When the point defect $\mathrm{V_{In}}$ in Au1 In1 S1 (space group P2$_{1}$/c, no. 14) is calculated with r2SCAN with HSE06 band edges, the unpaired electrons (charge +1) is 0.00, the unpaired electrons (charge 0) is 1 and the unpaired electrons (charge -1) is 0.00.
We ran hybrid DFT (HSE06) on $\mathrm{Hf_{Al}}$-$\mathrm{Si_{Al}}$ in 2H-AlN and found that its transition level above valence band (+2/+1) is 4.32 eV, its transition level below conduction band (+2/+1) is 1.28 eV, its transition level above valence band (+1/0) is 4.66 eV, its transition level below conduction band (+1/0) is 0.94 eV, its transition level above valence band (0/-1) is 4.92 eV and its transition level below conduction band (0/-1) is 0.68 eV.
We ran r2SCAN+rVV10 with HSE06 band edges on the point defect $\mathrm{Mg_{Pr}}$ in Cs3 Pm1 Pr2 S6 (space group C2/m, no. 12) (in the growth that favours it most) (remark: further charges may be stable) and found that its formation energy with Fermi level at valence band top (charge +3) is -0.24 eV, its formation energy with Fermi level at valence band top (charge +2) is 0.51 eV, its formation energy with Fermi level at valence band top (charge +1) is 0.86 eV and its formation energy with Fermi level at valence band top (charge -1) is 2.54 eV.
We ran DFT (r2SCAN) on In3 La3 Ni2 (100) (space group C2/m, no. 12) (LaIn termination above In) and found that its work function is 2.84 eV.
When a random substitutional alloy of GaN$_{1-x}$As$_{x}$ (x = 0.036) (space group P6$_{3}$mc, no. 186) is calculated with DFT (r2SCAN), the mean nearest neighbour distances (Ga–N) is 1.96 Å and the mean nearest neighbour distances (Ga–As) is 2.27 Å.
We ran hybrid DFT (HSE06) on a random substitutional alloy of In$_{x}$Ga$_{1-x}$Se (x = 0.25) (space group R3m, no. 160) and found that its calculated band gap with spin-orbit coupling is 1.60 eV and its calculated gap bowing is 0.26 eV.
We ran DFT (r2SCAN) on ordered Ga$_{0.5}$Al$_{0.5}$N (010) (space group Pmc2$_{1}$, no. 26) (GaN termination above AlN, from the bulk band edges) and found that its electron affinity is 2.66 eV.
When ordered Cd$_{0.25}$Zn$_{0.75}$O (010) (space group Pmn2$_{1}$, no. 31) (Zn$_{2}$O$_{2}$ termination above O, from the bulk band edges) is calculated with DFT (r2SCAN), the ionization potential is 6.32 eV.